With LC-ωPBE-D3(BJ)/SMD//B3LYP-D4, we obtain for the aqueous cleavage of the Si-O bond of Si(OSi(OH)3)2F-OSi(OH)3 (a cluster model of SiO2) by HF (with 3 extra explicit water molecules and 1 M etchant, via an associative route) (remark: this method missed its lab check) a relative free energy of the product complex (PC) at 25 °C, with the sum of the isolated reactants set to zero of 19.2 kJ mol⁻¹.
Calculations on the wet chemical oxidation of the Al-Sb bond in AlSb (cluster model Al(OH)2(H2O)-SbH2) by aqueous H2O2 (extra explicit H2O: 3, etchant: 1 mol/L, reaction type: multistep oxidation) with ωB97M-V/SMD//B3LYP-D4 (remark: this method missed its lab check; includes the metal's uptake of water; the metal may hold too few waters) yield a relative free energy of the product complex (PC) at 25 °C, with the sum of the isolated reactants set to zero of -434.2 kJ mol⁻¹.
Calculations on Si–N bond cleavage by aqueous OH⁻ in the silicon nitride cluster model Si(OH)3-NHSiH3 (with 3 extra explicit water molecules and 1 M etchant, via an associative route) with LC-ωPBE-D3(BJ)/SMD//B3LYP-D4 (remark: this method missed its lab check) yield a relative free energy of the product complex (PC) at 25 °C, with the sum of the isolated reactants set to zero of -30.1 kJ mol⁻¹.
Calculations on Si–N bond cleavage by aqueous OH⁻ in the silicon nitride cluster model Si(NH2)2F-NHSiH3 (with 2 extra explicit water molecules and 1 M etchant, via an associative route) with ωB97M-V/C-PCM//B3LYP-D4 (remark: this method missed its lab check) yield a relative free energy of the product complex (PC) at 25 °C, with the sum of the isolated reactants set to zero of -37.4 kJ mol⁻¹.
Calculations on the aqueous scission of the silicon–oxygen bond in SiF3-OSiF3 (a molecular model for SiO2) by HF in the presence of H3O⁺ (explicit solvation by 3 extra waters, 1 molar etchant in preassociated form, associative channel) with r2SCAN-D4/SMD//B3LYP-D4 (remark: this method missed its lab check) yield a relative free energy of the product complex (PC) at 25 °C, with the sum of the isolated reactants set to zero of 30.9 kJ mol⁻¹.
With DLPNO-CCSD(T)/CBS//B3LYP-D4 plus ωB97M-V/SMD solvation, we obtain for the aqueous cleavage of the Si-Ge bond of SiH(GeH3)(OH)-GeH3 (a cluster model of SiGe) by OH⁻ (3 further explicit waters, etchant at 1 mol/L, associative path) (remark: this method missed its lab check) a relative free energy of the product complex (PC) at 25 °C, with the sum of the isolated reactants set to zero of -88.8 kJ mol⁻¹.
With ωB97M-V/SMD//B3LYP-D4, we obtain for the aqueous cleavage of the Si-Si bond of SiH2F-SiH3 (a cluster model of silicon) by F⁻ (3 further explicit waters, etchant at 1 mol/L, associative path) (remark: this method missed its lab check) a relative free energy of the product complex (PC) at 25 °C, with the sum of the isolated reactants set to zero of -108.6 kJ mol⁻¹.
Calculations on the aqueous cleavage of the Si-Si bond of SiH2-SiH2 in the ring SiH2(SiH2)3 (a cluster model of amorphous silicon) by HF (3 further explicit waters, etchant at 1 mol/L, associative path) with PBE0-D3(BJ)/SMD//B3LYP-D4 (remark: this method missed its lab check) yield a relative free energy of the product complex (PC) at 25 °C, with the sum of the isolated reactants set to zero of -73.1 kJ mol⁻¹.